Computed values

Na2HfF6 [P-31m] / PBEsol / bulk elastic modulus 45 GPa
In$_4$Ga$_2$Se$_5$S [#156], +2.4% axial strain along [1$\bar{1}$00] at fixed cross-section / HSE06+D3 (remark: doubtful: a control may not isolate what it is meant to, or may not be quite as described) / calculated bandgap 1.13 eV
Nb$_6$V$_5$Ni [#71] / SevenNet-0 (machine-learned potential) / ΔE$_f$ 0.01 eV/atom
SrCdTi$_2$N$_4$ [#99] / HSE06 / calculated bandgap 1.27 eV
Cu₂InBTe₄ [I4̄] / WC / harmonic average of the effective mass of holes over crystal directions 0.148 m0
Ba3V2O6 [I4/mmm] / HSE06 / largest local spin magnetic moment μ$_{spin}$ 1.784 μ_B
coesite (silica), +1% biaxial strain parallel to (100) / SevenNet-0 (machine-learned potential) / energy relative to the unstrained structure 1.476 meV per atom / average in-plane stress (tensile positive) 1.966 GPa
NbCo3Si4 [R3] / PET-OMat-S (machine-learned potential) / mean atomic volume 12.6 Å³/atom
Mo$_2$ZnO$_4$ [#227], +1.5% axial strain along [110] at fixed cross-section / WC / density of electronic states g(E) within roughly 0.4 eV on either side of the Fermi level 0.523 states/eV per atom
YScAu$_2$Cd$_2$ [#123], +1.5% biaxial strain parallel to (110) / LDA / calculated bandgap 0.00 eV
Hf$_2$NbWC$_4$ [#12] / r2SCAN / ΔE$_f$ -0.77 eV/atom
cubic double perovskite barium iron molybdate, -2.4% (110) biaxial strain, out-of-plane dimension fixed / r2SCAN / calculated bandgap 0.00 eV